With r2SCAN, we obtain for Sr$_{6}$Ga$_{7}$O$_{16}$ (strontium gallium oxide) [I$\bar{4}$3d, cubic] a bulk modulus B of 90 GPa.
Calculations on Tb$_{2}$FeCo$_{2}$ intermetallic [Cmce, orthorhombic] with r2SCAN yield a bulk modulus B of 88 GPa.
With r2SCAN, we obtain for Zr2Te [P63/mmc] a bulk modulus B of 96 GPa.
Calculations on V$_{5}$Si$_{3}$N [P6$_{3}$/mcm, hexagonal] with r2SCAN yield a bulk modulus B of 216 GPa.